Calculated properties

crystal  space group  functional  result
AsNiO4  I41md  r2SCAN+U  C11 361 GPa; C12 -3.5 GPa; C13 160 GPa; C33 459 GPa; C44 119 GPa; C66 30.9 GPa
Pb3SnZr5  P63/mcm  DFT-r2SCAN  C11 192 GPa; C12 72.5 GPa; C13 52.3 GPa; C33 199 GPa; C44 59.6 GPa